Computed values

| Compound | Space group | Functional | Result |
|---|---|---|---|
| CaPd4As2 | P42/mnm | r²SCAN | Fermi-level density of states 0.47 per eV per atom |
| gadolinium oxyhydroxide | P21/m | r²SCAN | H NQCC (absolute value) 0.313 MHz; highest ν_NQR(H) 0.235 MHz |